Calculated properties

Fe₆AlSi (#123) was studied in DFT (r2SCAN), where its site-resolved magnetic moment (Al) equals -0.12 μ_B and its site-resolved magnetic moment (Si) equals -0.09 μ_B.
Within DFT (r2SCAN), Li₃Cr₂TiSe₆ (#12) is found to have a site-resolved magnetic moment (Cr) of 2.98 μ_B and a site-resolved magnetic moment (Ti) of 0.83 μ_B.
Within r²SCAN+rVV10, Cs₃ThPu₂Se₆ (#12) is found to have a site-resolved magnetic moment (Th) of 0.06 μ_B and a site-resolved magnetic moment (Pu) of 5.13 μ_B.
Within DFT (r2SCAN), Ti₂MnFeIr₂Al₂ (#115) is found to have a site-resolved magnetic moment (Ti) of 0.08 μ_B, a site-resolved magnetic moment (Mn) of 3.49 μ_B and a site-resolved magnetic moment (Fe) of -1.83 μ_B.